Ga2GeSe [I-42d]
functional: r2SCAN+rVV10
density: 5.15 g/cc
signed distance to the hull of all other phases (positive above): -1 meV/atom
atomization energy per atom: 3.55 eV/atom

Sn<sub>3</sub>Ag<sub>2</sub>La<sub>2</sub> [Cmcm, #63]
functional: r2SCAN+rVV10
crystal elongation from the Wulff construction: 1.06
degree of flatness of the equilibrium particle shape: 1.04
largest {hkl} Wulff area fraction: 30 %
Wulff-averaged surface energy: 1.03 J/m2
formation energy of a 5-nanometer particle: -0.464 eV/atom
ECS sphericity: 0.96

ZnY<sub>3</sub>C<sub>3</sub> [P4/mmm, #123]
functional: r2SCAN+D4
formation energy per atom: -0.29 eV/atom

Ni3TeSe [P21/m]
functional: r2SCAN+rVV10
V/N: 15.7 Å³ per atom